DFT results

| formula | space group | system | theory | remark | result |
|---|---|---|---|---|---|
| Fe2Zr3Si4 | C2/m, monoclinic | (010) surface, slab thickness = 3.9 Å | DFT (PBEsol) | - | theoretical band-gap energy 0.0 eV |
| Ca4Au5Si3 | Cm | Ge substituting for Si (site 3 of 3), 1 in 9 | DFT (r2SCAN) | - | near-Fermi-level density of states (DOS, window half-width ≈ 0.4 eV) 0.305 states/eV per atom |
| In3Ga3P4As2 | Pmm2 | neutral In vacancy (next to 2 As and 2 P), 24-atom cell, from the pure elements | DFT (LDA) | doubtful: it includes the strain energy of another functional's geometry | defect formation enthalpy ΔH_f 2.7 eV |
| La5YIn6 | Immm, orthorhombic | (001) surface, slab thickness = 8.2 Å | WC | - | vacuum work function 2.6 eV |
| Hf7C2N5 | I4/mmm | - | r2SCAN-L | - | near-Fermi-level density of states (DOS, window half-width ≈ 0.4 eV) 0.246 states/eV per atom |
| Zr3TiMoC5 | Cm | neutral Mo-on-Zr antisite (site 1 of 3), 30-atom cell, from the pure elements | MS-PBEl | doubtful: it includes the strain energy of another functional's geometry | defect formation enthalpy ΔH_f 2.1 eV |
| zinc-blende InAs | F-43m | Ti substituting for In, 1 in 16 | PET-OMat-S (machine-learned potential) | - | substitutional energy 0.0 eV |
| Sr4Mg3Zn2 | C2/m | - | hybrid DFT (HSE06) | - | near-Fermi-level density of states (DOS, window half-width ≈ 0.2 eV) 0.666 states/eV per atom |
| VW2Ge3Si3 | I4mm, tetragonal | - | WC | - | near-Fermi-level density of states (DOS, window half-width ≈ 0.2 eV) 0.301 states/eV per atom |
| delta-MoN | P63mc | Fe substituting for Mo (site 1 of 2), 1 in 16 | WC | - | near-Fermi-level density of states (DOS, window half-width ≈ 0.4 eV) 0.422 states/eV per atom; DOS spin polarization near E_F -0.37 %; net spin magnetic moment per cell 2.153 μB; largest atomic spin magnetic moment 2.564 μB |
| Ti2GeO6 | P42/mnm, tetragonal | (001) surface, slab thickness = 13.2 Å | rigid-ion Morse (force field) | - | surface energy per unit area 2.4 J/m2 |
| Bi4S5Se | C2/m | (010) surface, 4.0 Å film | SCAN | - | theoretical minimum direct band gap 1.500 eV |
| GeSi7 | R3m, rhombohedral | - | hybrid DFT (HSE06) | - | theoretical largest gap near E_F 1.118 eV; theoretical occupied-unoccupied gap 1.118 eV |
| Sc2AuGa3 | P3m1, trigonal | (11-20) surface, slab thickness = 4.3 Å | DFT (PBEsol) | doubtful | near-Fermi-level density of states (DOS, window half-width ≈ 0.2 eV) 0.976 states/eV per atom |
| beta-Sr2SiO4 | P21/c, monoclinic | In_Si defect, substitution level 1/4 | DSH | doubtful | theoretical largest gap near E_F 4.694 eV |
| Hf5RuRh4 | - | (110) film, about 9 Å thick | hybrid DFT (HSE06) | - | vacuum work function 4.1 eV |